Calculated properties

Compound	Symmetry	Theory	Volume [Å³/atom]
Ag₃Pd₂	C2/m, #12	r2SCAN	16.2